Computed values

HSE06 hybrid DFT run on Cd2HgSe2Te (P3m1), (11-20) surface, 8.8 Å film finished: calculated smallest direct gap = 1.841 eV
DFT (PBEsol) run on Cs2ZnP2Se6 (P-1), As substituting for Se (site 1 of 6), 1 in 24 finished: M_tot per cell = 1 μB, highest spin magnetic moment among all atomic sites = 0.221 μB
HSE06 hybrid DFT run on Zr4NiCu (No. 124), point defect Cu_Zr×, relative to the pure elements, supercell of 24 atoms (remark: doubtful: it includes the strain energy of another functional's geometry) finished: E_f = 0.51 eV
DFT (PBEsol) run on LaIn6 (No. 125) finished: mean atomic volume = 26.1 Å³/atom
r2SCAN meta-GGA run on Ta3PdPt2 (P4/mmm) finished: average DOS within approximately ±0.4 eV of the Fermi level = 0.580 states/eV per atom, Hill shear modulus = 112.1 GPa, isotropic Young's modulus in the Voigt–Reuss–Hill (VRH) scheme = 292.7 GPa, elastic constant C11 = 470.8 GPa, elastic constant C12 = 101.7 GPa, elastic constant C13 = 172.6 GPa
rMGGAC run on W2Mo5CrN8 (No. 156) finished: average DOS within approximately ±0.4 eV of the Fermi level = 0.444 states/eV per atom
DFT (PBEsol) run on FeCu4Pd4 (No. 139) finished: formation enthalpy = -0.07 eV per atom
DFT-LDA run on InGa6P5As2 (No. 160), point defect v_Ga× (site 3 of 6), relative to the pure elements, supercell of 42 atoms (remark: doubtful: it includes the strain energy of another functional's geometry) finished: E_f = 2.08 eV
DFT-LDA run on In3AsS3 (No. 8), (010) facet, film thickness 4.0 Å (remark: doubtful: it includes the strain energy of another functional's geometry) finished: γ_surf = 0.39 J/m^2
HISS run on Ru2Ni3Al5 (No. 65), (100) facet, film thickness 8.1 Å (remark: doubtful: it includes the strain energy of another functional's geometry) finished: γ_surf = 2.31 J/m^2
r2SCAN meta-GGA run on β-Bi2Ti4O11, vanadium incorporated on the Ti sublattice (site 2 of 2), 1 out of 8 finished: calculated largest energy gap near the Fermi level = 1.681 eV, calculated ε(lowest unoccupied) − ε(highest occupied) = 0.935 eV; vs measured: undoped Bi2Ti4O11 (monoclinic, C2/c): optical gap = 3.24 eV (powder, UV-Vis diffuse reflectance)
DD-r2SCANH run on Cd2ZnWO6 (No. 14), point defect Hg_Zn, 1 out of 4 finished: calculated largest energy gap near the Fermi level = 3.604 eV, calculated ε(lowest unoccupied) − ε(highest occupied) = 3.604 eV